formula; space group; method; result
NaLi3Cl4; Pm-3m; DFT (PBE); computed band gap 5.8 eV
Cs4IrO4; C2/m; r2SCAN meta-GGA; formation energy -1.3 eV per atom
AcFNiO2; I4/mcm; r2SCAN+U; net magnetic moment 0.0 μB per atom
CoNaO4P; Pc; DFT (PBE); computed band gap 1.3 eV
Co3Si; P6_3/mmc; DFT (PBE); formation energy -0.3 eV per atom
Al2ReW; Pmma; r2SCAN meta-GGA; formation energy -0.3 eV per atom
Ti3Fe5Co4Al4; P-43m; r2SCAN meta-GGA; "density 6.76 g/cm³; energy above competing phases 66 meV/atom; cohesive energy 4.78 eV/atom; states at Fermi level 0.18 per eV per atom"
Br4Cs4ITl; C2/m; DFT (PBE); "density 3.95 g/cm³; energy above competing phases 20 meV/atom; cohesive energy 2.73 eV/atom"
NbRuV2; Fm-3m; r2SCAN meta-GGA; formation energy -0.2 eV per atom
Al2La; I4_1/amd; r2SCAN meta-GGA; volume 26 Å³ per atom
B2Be6C3; P-3m1; r2SCAN meta-GGA; volume 7 Å³ per atom
AlClCu2S2; I-4m2; r2SCAN+rVV10; bulk modulus 79 GPa
MnOs3; P-6m2; r2SCAN meta-GGA; "largest atomic moment 3.53 μB; magnetisation 0.00 T; size of the spin polarisation at Fermi level 0.0 %; lead of parallel spins over the best other order -236 meV per magnetic atom"
Mn(OH)3; Cc; r2SCAN+U+rVV10; "density 3.40 g/cm³; energy above competing phases 22 meV/atom"
CoFeY; P4/nmm; DFT (PBE); net magnetic moment 1.0 μB per atom
SrAu2O2; I41/amd; r2SCAN meta-GGA; net magnetic moment 0.0 μB per atom
LiSe2Y; R-3m; HSEsol; computed band gap 2.2 eV
HeO2Si; Ima2; an optimally tuned hybrid; computed band gap 11.6 eV
CuAu(SeO3)2; P21/c; r2SCAN meta-GGA; "largest atomic moment 0.64 μB; magnetisation 0.00 T"
CoSSe; Pmn2_1; r2SCAN meta-GGA; net magnetic moment 0.3 μB per atom
Ba2CeF8; I4/mmm; r2SCAN meta-GGA; net magnetic moment 0.0 μB per atom
FFeO; P31m; r2SCAN+U; lead of the lowest order, collinear or not, over parallel spins 232 meV per magnetic atom
CaLaO4Sc; Cmc2_1; DFT (PBE); computed band gap 3.7 eV
Ba2Bi2Cd2Te; R-3m; DFT (PBE); net magnetic moment 0.0 μB per atom